DFT results

According to vdW-DF, zincblende magnesium telluride (-1.2% [110] uniaxial strain) has an energy difference ΔE with respect to the unstrained lattice of 0.545 meV per atom and a σ (uniaxial, tension positive) of -0.449 GPa.
According to r2SCAN, AlGaScN<sub>3</sub> in Imm2 (-1.5% [010] uniaxial strain) has an energy difference ΔE with respect to the unstrained lattice of 2.008 meV per atom and a σ (uniaxial, tension positive) of -4.298 GPa.
At the BEEF-vdW level, HRhS<sub>2</sub> in Pmn2<sub>1</sub> (biaxially strained by +2% in the (010) plane, cell otherwise fixed) shows an energy difference ΔE with respect to the unstrained lattice of 6.316 meV per atom and an average of the two in-plane principal stresses (tension taken as positive) of 2.939 GPa.
At the PET-OMAD-S (machine-learned potential) level, Nb4VCrC2N4 in Cm (-3% biaxial strain in the (100) plane) shows an energy difference ΔE with respect to the unstrained lattice of 39.86 meV per atom and an average of the two in-plane principal stresses (tension taken as positive) of -21.97 GPa.
At the PET-MAD-S 1.6 (machine-learned potential) level, TiMoGeC3 in P3m1 (+1.6% biaxial strain in the (0001) plane, other dimensions held) shows an energy difference ΔE with respect to the unstrained lattice of 7.488 meV per atom and an average of the two in-plane principal stresses (tension taken as positive) of 5.615 GPa.
According to r2SCAN, CdBeGe<sub>2</sub>As<sub>4</sub> in I-4 (-1% [001] uniaxial strain) has an energy difference ΔE with respect to the unstrained lattice of 0.523 meV per atom and a σ (uniaxial, tension positive) of -0.750 GPa.
At the CHGNet 0.3.0 (machine-learned potential) level, Bi<sub>2</sub>Ba<sub>2</sub>O<sub>2</sub>S<sub>3</sub> in C2/m (under biaxial strain of -0.75% in the (100) plane) shows an energy difference ΔE with respect to the unstrained lattice of 0.244 meV per atom and an average of the two in-plane principal stresses (tension taken as positive) of -0.169 GPa.
According to r2SCAN+D3(BJ)-ATM, Ruddlesden–Popper Ti<sub>2</sub>Sr<sub>3</sub>O<sub>7</sub> (under biaxial strain of +0.8% in the (001) plane) has an energy difference ΔE with respect to the unstrained lattice of 1.600 meV per atom and an average of the two in-plane principal stresses (tension taken as positive) of 2.458 GPa.
According to r2SCAN, layered lithium cobalt oxide in R-3m (+2.4% [1-100] uniaxial strain) has an energy difference ΔE with respect to the unstrained lattice of 4.993 meV per atom and a σ (uniaxial, tension positive) of 8.369 GPa.
At the r2SCAN+D3(BJ) level, In<sub>2</sub>BiSbTe<sub>6</sub> in Pm (biaxially strained by +3% in the (001) plane, cell otherwise fixed) (remark: doubtful: two programs disagree under rVV10) shows an energy difference ΔE with respect to the unstrained lattice of 15.76 meV per atom.
At the MACE-MPA-0 (machine-learned potential) level, RbLiCdO2 in C2/m (+2% biaxial strain in the (001) plane) shows an energy difference ΔE with respect to the unstrained lattice of 3.799 meV per atom and an average of the two in-plane principal stresses (tension taken as positive) of 1.740 GPa.
At the r2SCAN level, ordered Mg<sub>0.75</sub>Cd<sub>0.25</sub>Te in P-43m (-0.5% [111] uniaxial strain) shows an energy difference ΔE with respect to the unstrained lattice of 0.147 meV per atom and a σ (uniaxial, tension positive) of -0.245 GPa.
At the PBEsol level, CdZnSSe in Cm (biaxially strained by +1% in the (001) plane, cell otherwise fixed) shows an energy difference ΔE with respect to the unstrained lattice of 1.967 meV per atom and an average of the two in-plane principal stresses (tension taken as positive) of 1.317 GPa.
According to SCAN+rVV10, zinc-blende CdTe in F-43m (+3% uniaxial strain along [110]) has an energy difference ΔE with respect to the unstrained lattice of 2.698 meV per atom and a σ (uniaxial, tension positive) of 1.014 GPa.
At the MACE-MPA-0 (machine-learned potential) level, chromium monogermanide in P2<sub>1</sub>3 (biaxially strained by +1.5% in the (001) plane, cell otherwise fixed) shows an energy difference ΔE with respect to the unstrained lattice of 6.167 meV per atom and an average of the two in-plane principal stresses (tension taken as positive) of 4.625 GPa.
According to MACE-MPA-0 (machine-learned potential), ordered GaP<sub>0.5</sub>Sb<sub>0.5</sub> in R3m (under biaxial strain of +2.4% in the (0001) plane) has an energy difference ΔE with respect to the unstrained lattice of 10.23 meV per atom and an average of the two in-plane principal stresses (tension taken as positive) of 2.654 GPa.